Compound	Space group	Method	Volume [Å³ per atom]
TlAu2P	I-42d, No. 122	r2SCAN+rVV10	25.3
Ti10AuSb5	I422	r2SCAN	18.3